Calculated properties

crystal & symmetry & case & theory & result \\
\hline
Nb$_{2}$NiTaW$_{4}$ & C2/m, No. 12 & -2% (001) biaxial strain & DFT (r2SCAN) & longest Ta–X distance (X = first-shell neighbor) 2.791 Å; out-of-plane strain normal to (001) 1.985 % \\
H$_{7}$SrTa & P2$_{1}$/m, No. 11 & 6 GPa & hybrid DFT (HSE06) & longest Ta–X distance (X = first-shell neighbor) 2.001 Å; relative volume change -9.824 % \\